Computed values

[r2SCAN+U] monoclinic HfMoO₄ [P2/c]: D_calc = 7.84 g/cm^3, E_hull (compound itself excluded from the hull) = 68 meV atom⁻¹
[r2SCAN] TaVGe2 [Pbam]: maximum magnetic moment on an individual atom = 0.37 Bohr magnetons, net magnetization = 0.02 T, unsigned degree of spin polarisation at E_F = 8 %
[r2SCAN+rVV10] MoMnIr6 [P-6m2]: D_calc = 19.25 g/cm^3, E_hull (compound itself excluded from the hull) = 4 meV atom⁻¹, cohesive energy per atom = 7.18 eV per atom, density of states at the Fermi energy = 0.60 per eV per atom
[r2SCAN+U] tetragonal Cu₃MgGe₂O₈ [P4₃2₁2]: maximum magnetic moment on an individual atom = 0.72 Bohr magnetons, net magnetization = 0.04 T, energy change from FM to the most stable non-FM ordering = -4 meV per magnetic atom
[r2SCAN] triclinic NaMoRe₂O₆ [P1̄]: formation energy from the elements = -1.79 eV per atom
[r2SCAN] tetragonal CoNi₂Cu [P4/mmm]: volume per atom = 10.9 Å^3/atom
[r2SCANh] tetragonal Ca₄ScO₄N [I4/mmm]: calculated smallest direct band-gap energy E_g,dir = 2.05 eV, D_calc = 3.57 g/cm^3, E_hull (compound itself excluded from the hull) = 72 meV atom⁻¹
[r2SCAN+DMFT at 600 K with a fixed double counting, paramagnetic] tetragonal Lu₂Fe₃CoSi₄ [P4/nmm], double counting: fixed, bands: r2scan, kelvin: 600: E_g (DMFT, paramagnetic) = 0.0 eV, largest screened local moment along one axis from paramagnetic DMFT = 1.06 Bohr magnetons, largest instantaneous local magnetic moment along one axis from DMFT = 1.97 Bohr magnetons
[r2SCAN] Sm2MoMn3Ge4 [C222] (remark: 4f moments left out): magnetic moment = 0.20 μB per atom
[r2SCAN+DMFT at 600 K with a fixed double counting] MgFe2Ni3Sb3 [P3m1]: minimum of the magnetic-ion character at the VBM and at the CBM (DMFT, 0 if gapless or if the gap is set by a wide band) = 0.00 %, mean persistent Fe moment (DMFT) = 2.64 Bohr magnetons
[r2SCAN] Gd2Mo3O12 [Pba2], (111) surface: specific surface energy = 0.54 J/m²
[HSE06] orthorhombic LiVSiO₄ [Cmcm]: calculated smallest direct band-gap energy E_g,dir = 3.40 eV